First-principles data

| crystal | case | method | remark | result |
|---|---|---|---|---|
| addition MoO$_2$I$_2$(g) + HCl(g) → MoO(OH)ClI$_2$(g) | - | CCSD(T)//ωB97X-D3(BJ) | not checked against measurements; part of the path wasn't followed, so the barrier may be higher; its basis overbinds saddles with such heavy atoms, so the barrier is probably too low | activation enthalpy at 298 K (from separated reactants, singlet path) 61.7 kJ/mol |
| gas-phase reaction Si(CH3)3(OCH3) + HOSiH2OSiH2OH → Si(CH3)3(OSiH2OSiH2OH) + CH3OH | path: proton relay through the neighboring OH; second reactant: a molecular model of a pair of neighbouring silanols; surface modeled: silica | r²SCAN-D4//ωB97X-D3(BJ) | not checked against measurements; the direct proton transfer may be lower | activation enthalpy at 298 K (from separated reactants, singlet path) 101.1 kJ/mol |
| gas-phase reaction SiF4 + H2O → SiF3(OH) + HF | - | CCSD(T)//PBE0-D3(BJ) | not checked against measurements; the barrier from the reactants' complex may be much higher | activation enthalpy at 298 K (one step, from separated reactants) 107.0 kJ/mol |
| gas-phase reaction SiMe3(OMe) + HF → SiMe2F(OMe) + CH4 | - | ωB97M-V//PBE0-D3(BJ) | not checked against measurements; the barrier from the reactants' complex may be much higher | activation enthalpy at 298 K (one step, from separated reactants) 123.8 kJ/mol; Gibbs energy of activation at 298 K and 1 bar (one step, from separated reactants) 169 kJ/mol; Gibbs energy of activation at 500 K and 1 bar (one step, from separated reactants) 200 kJ/mol; Gibbs energy of activation at 700 K and 1 bar (one step, from separated reactants) 231 kJ/mol |
| gas-phase ligand exchange Ir(acac)(CO)2 + Al(C2H5)3 → Ir(C2H5)(CO)2 + Al(C2H5)2(acac) | acac: acetylacetonate | ωB97M-V//ωB97X-D3(BJ) | not checked against measurements | activation enthalpy at 298 K (from separated reactants, singlet path) -20.0 kJ/mol |
| gas-phase reaction Ru(EtCp)(dmpd) + Si(OH)(NH2)3 → Ru(OSi(NH2)3)(EtCp) + Hdmpd | second reactant: a molecular model of a silanol on nitride; surface modeled: silicon nitride; Hdmpd: 2,4-dimethyl-1,3-pentadiene, dmpd: 2,4-dimethylpentadienyl | PBE0-D3(BJ)//ωB97X-D3(BJ) | not checked against measurements; the saddle lies below the separated products; part of the path wasn't followed, so the barrier may be higher | activation enthalpy at 298 K (from separated reactants, singlet path) 68.7 kJ/mol |
| gas-phase protolysis MoH2Cp2 + HCOOH → MoH2(HCOO)Cp + CpH | - | r²SCAN-D4//ωB97X-D3(BJ) | the same calculation in ωB97M-V missed its lab check on activation energies | activation enthalpy at 298 K (from separated reactants, triplet path) 156.7 kJ/mol |
| gas-phase oxidative-addition pathway from PtCl2(CO)2 + CH3OH to PtH(CH3O)Cl2(CO)2 | - | CCSD(T)//ωB97X-D3(BJ) | the same calculation in ωB97M-V missed its lab check on activation energies; its basis overbinds saddles with such heavy atoms, so the barrier is probably too low | activation enthalpy at 298 K (from separated reactants, singlet path) 251.1 kJ/mol |
| protonolysis reaction Pt(CH$_3$)$_2$(CO)$_2$(g) + HCl(g) → Pt(CH$_3$)Cl(CO)$_2$(g) + CH$_4$(g) | - | ωB97M-V//ωB97X-D3(BJ) | this method missed its lab check on activation energies | activation enthalpy at 298 K (from separated reactants, singlet path) 85.4 kJ/mol |
| the gas-phase abstraction WH2Cp2 + NH2 → WHCp2 + NH3 | - | PW6B95-D3(BJ)//ωB97X-D3(BJ) | the same calculation in ωB97M-V missed its lab check on activation energies; strong spin-orbit coupling is left out | activation enthalpy at 298 K (from separated reactants, doublet path) -11.1 kJ/mol |
| gas-phase ligand exchange Ni(CH2CHCH2)Cp + SiH2Cl2 → NiCpCl + SiH2ClCH2CHCH2 | - | ωB97M-V//ωB97X-D3(BJ) | not checked against measurements; spin-contaminated; part of the path wasn't followed, so the barrier may be higher | activation enthalpy at 298 K (from separated reactants, singlet path) 98.7 kJ/mol |
| gas-phase reaction Ti(NHtBu)4 → Ti(NH2)(NHtBu)3 + Me2C=CH2 | - | ωB97M-V//PBE0-D3(BJ) | not checked against measurements | activation enthalpy at 298 K (one step) 273.5 kJ/mol; Gibbs energy of activation at 298 K and 1 bar (one step) 274 kJ/mol; Gibbs energy of activation at 500 K and 1 bar (one step) 275 kJ/mol; Gibbs energy of activation at 700 K and 1 bar (one step) 275 kJ/mol |